Calculated properties

Calculations on Lu_Nb in Nb2AlC MAX phase (space group P63/mmc) (1 of 16 replaced) with r2SCAN yield a unit-cell parameter a of 3.119 Å, a length of lattice vector c of 14.03 Å, an average of the 3 shortest interatomic distances from the doping site of 2.311 Å and a change in average atomic volume of 1.479 %. With HSE06, we obtain for Al_Sn (site 2 of 3) in Pb2Sn3HgS6 (space group P1) (1 of 9 replaced) a theoretical HOMO-LUMO energy gap ΔE_HL of 0.000 eV.